formula & space group & case & functional & remark & result & experiment \\
\hline
InAg$_2$AsS$_4$ & I-4 & - & DFT-r2SCAN & doubtful & m$_h$* (harmonic average over directions) 6.988 m0 & - \\
CaO$_6$Br$_2$ & C2/c & - & AM05 & - & m$_h$* (harmonic average over directions) 1.892 m0 & - \\
BaLi$_2$SiO$_4$ & I-42m & +2% (100) biaxial strain, out-of-plane dimension fixed & DFT-r2SCAN & - & m$_h$* (harmonic average over directions) 1.345 m0; median of the optical transition energies 11.29 eV; E$_{strained}$ − E$_{unstrained}$ 5.054 meV atom⁻¹; mean biaxial stress (tension positive) 3.562 GPa & - \\
C$_2$H$_8$ClN$_5$O & P-1 & -3% uniaxial strain parallel to [001] & DFT (LDA) & - & m$_h$* (harmonic average over directions) 3.952 m0 & - \\
TaCsO$_3$ & Pm-3m & - & rev-vdW-DF2 & doubtful & m$_h$* (harmonic average over directions) 1.443 m0 & - \\
FeLa$_2$LiO$_6$ & R-3 & -1.5% uniaxial strain parallel to [0001] & DFT-HSE06 & not the ground state & m$_h$* (harmonic average over directions) 1.462 m0; largest local spin magnetic moment μ$_{spin}$ 2.705 Bohr magnetons; E$_{strained}$ − E$_{unstrained}$ 1.825 meV atom⁻¹; applied uniaxial stress (σ > 0 for tension) -3.509 GPa & - \\
Ba$_2$Si$_3$O$_8$ & P2$_1$ & - & DFT-r2SCAN & doubtful & m$_h$* (harmonic average over directions) 5.280 m0 & - \\
C8H6S2 & P21/c & -1.5% uniaxial strain along [001] & HLE17 & - & m$_h$* (harmonic average over directions) 7.821 m0 & - \\
BeCaNH & P3m1 & - & TASK & - & m$_h$* (harmonic average over directions) 0.544 m0 & - \\
Al$_4$PAsSb$_2$ & I-42m & - & DFT-r2SCAN & - & m$_h$* (harmonic average over directions) 0.259 m0 & - \\
Ca2CdZnO2S2 & P3m1 & - & DFT (LDA) & - & m$_h$* (harmonic average over directions) 0.566 m0 & - \\
Ta$_2$BaSb$_2$O$_{11}$ & Cm & keeping the SrTa$_2$Sb$_2$O$_{11}$ lattice & DFT-PBEsol & doubtful & m$_h$* (harmonic average over directions) 4.785 m0 & - \\
In$_4$GeO$_4$ & Cmc2$_1$ & - & DFT-r2SCAN & - & m$_h$* (harmonic average over directions) 2.454 m0 & - \\
InSc2Al4N7 & R3m & -1% biaxial strain in the (0001) plane & DFT-PBEsol & - & m$_h$* (harmonic average over directions) 0.721 m0; E$_{strained}$ − E$_{unstrained}$ 2.875 meV atom⁻¹; mean biaxial stress (tension positive) -3.663 GPa & - \\
HgSrGeSe$_4$ & Ama2 & - & GLLB-SC & - & m$_h$* (harmonic average over directions) 0.667 m0 & - \\
CsTaBr6 & C2/m & - & DFT-r2SCAN & doubtful & m$_h$* (harmonic average over directions) 1.760 m0 & - \\
As2S3 & P21/m & on the lattice of Sb2S3 & DFT (LDA) & - & m$_h$* (harmonic average over directions) 0.439 m0 & - \\
YBr$_3$ & P6$_3$/m & keeping the CeBr$_3$ lattice & DFT-r2SCAN & - & m$_h$* (harmonic average over directions) 1.822 m0; elastic constant C$_{11}$ 23.88 GPa; elastic constant C$_{12}$ 7.16 GPa; elastic constant C$_{13}$ 29.61 GPa; elastic constant C$_{33}$ 41.70 GPa & - \\
InSc$_2$B$_2$N$_5$ & P-1 & - & DFT-r2SCAN & - & m$_h$* (harmonic average over directions) 0.805 m0 & - \\
Cd$_2$Pb$_4$Se$_5$Te & P-3m1 & - & rVV10 & - & m$_h$* (harmonic average over directions) 0.229 m0 & - \\
Cu$_2$RbCsSSe & Amm2 & - & BLYP+D3 & doubtful & m$_h$* (harmonic average over directions) 0.642 m0 & - \\
Al$_4$CN$_2$Se & I-42m & - & MS2 & doubtful & m$_h$* (harmonic average over directions) 0.735 m0 & - \\
Cs3AuGe4 & Pmmn & -1% uniaxial strain along [010] & DFT (LDA) & - & m$_h$* (harmonic average over directions) 0.442 m0 & - \\
AgGaS2 & R-3m & +0.75% shear strain between [11-20] and [1-100] & PBEsol+D3 & doubtful & m$_h$* (harmonic average over directions) 0.574 m0 & - \\
monoclinic benzene (C6H6) & P21/c & -1.5% biaxial strain in the (001) plane & r2SCAN+D3(BJ)-ATM & doubtful & m$_h$* (harmonic average over directions) 2.429 m0 & - \\
InB2N3 & P63/m & at 3 GPa & DFT-r2SCAN & - & m$_h$* (harmonic average over directions) 1.577 m0 & - \\
Bi$_2$Cd$_3$S$_2$Cl$_8$ & C2/m & - & rev-vdW-DF2+U & - & m$_h$* (harmonic average over directions) 1.708 m0 & - \\
Cd$_5$BeTe$_6$ & P3m1 & (11-20) biaxial strain, ε = +1.2% & DFT-r2SCAN & - & m$_h$* (harmonic average over directions) 0.290 m0; E$_{strained}$ − E$_{unstrained}$ 1.786 meV atom⁻¹; mean biaxial stress (tension positive) 0.801 GPa & - \\
Lu2Cu2SrPbS6 & Amm2 & +1.5% uniaxial strain along [100], other dimensions held & DFT-PBEsol & - & m$_h$* (harmonic average over directions) 1.256 m0; E$_{strained}$ − E$_{unstrained}$ 1.694 meV atom⁻¹; applied uniaxial stress (σ > 0 for tension) 1.752 GPa & - \\
TiLa$_3$O$_4$Cl$_5$ & Pnma & -3% (100) biaxial strain, out-of-plane dimension fixed & r2SCAN+D3(BJ) & - & m$_h$* (harmonic average over directions) 0.901 m0; E$_{strained}$ − E$_{unstrained}$ 22.62 meV atom⁻¹; mean biaxial stress (tension positive) -6.844 GPa & - \\
zinc-blende CdS & - & uniaxially strained by +3% along [110], zero transverse strain & optB88-vdW & - & m$_h$* (harmonic average over directions) 0.260 m0; E$_{strained}$ − E$_{unstrained}$ 5.757 meV atom⁻¹; applied uniaxial stress (σ > 0 for tension) 2.302 GPa & unstrained CdS (P63mc): hole mass 0.8 m_e (density-of-states) \\
PbSO$_3$ & P2$_1$/m & [010]–[100] shear strain: +1.2% & LAK & - & m$_h$* (harmonic average over directions) 3.045 m0; E$_{strained}$ − E$_{unstrained}$ 0.193 meV atom⁻¹; shear stress 0.353 GPa & - \\